Calculated properties

We ran r2SCAN (our DFT code, unrelaxed) on As for Si in plane 1 (site 1, with 3 Ge and 1 Si as neighbours) at a contact of amorphous Ti0.50(Si,Ge)0.50 on Si0.5Ge0.5, sample 15 and found that its segregation energy E_seg from the bulk is -0.82 eV and its change in electron barrier height (ΔΦ_B,n) is -0.540 eV.

When the Ru (21-30) grain boundary is calculated with r2SCAN (our DFT code, on a learned potential's structure, mesh ang: 32), the grain boundary formation energy is 1.95 J/m².

When the K jump across Si(II)-O-Si(IV) bridge no. 15 (bond angle 142°) in model A of the SiO2/Si(001) interface is calculated with r2SCAN (VASP, on a learned potential's structure, mesh: 4), the defect formation energy relative to the atom in c-Si is -6.17 eV.

We ran r2SCAN (VASP, relaxed, k points: 4) on substitutional P on Si site 2 (1 Ti, 2 Ge and 2 Si neighbors) in the amorphous Ti0.50(Si,Ge)0.50 contact layer on Si0.5Ge0.5 (sample 15) and found that its segregation energy E_seg from the bulk is -0.64 eV, its change in electron barrier height (ΔΦ_B,n) is -0.143 eV and its volume change on adding the dopant is 2.11 Å3.